{"compound": "underdense amorphous InGaZnO4 of density 5.24 g/cm³", "system": "O atom (bonded to 2 In and 1 Ga; 3.93 Å from the defect) at an O vacancy (charge +2; the missing O was bonded to 2 Ga and 1 Zn; nearest metals Zn at 2.3 Å, Ga at 2.5 Å, Ga at 2.7 Å, In at 3.3 Å and Ga at 3.8 Å)", "method": "LAK on r²SCAN geometries", "remark": "such values missed their lab check; a learned potential made the glass; includes a lasting rearrangement of the glass", "quadrupole coupling C_Q of ¹⁷O [MHz]": 5.04}